DFT results

monoclinic K3NaPa2Te6 [C2/m] | r²SCAN+rVV10 | electron density of states mass: 14 m_e | effective density of conduction states at 300 K: 1.3e+21 per cm³ | distance to the next conduction band of its spin: 0.00 eV | hole density of states mass: 29 m_e | effective density of valence states at 300 K: 3.9e+21 per cm³ | distance to the next valence band of its spin: 1.17 eV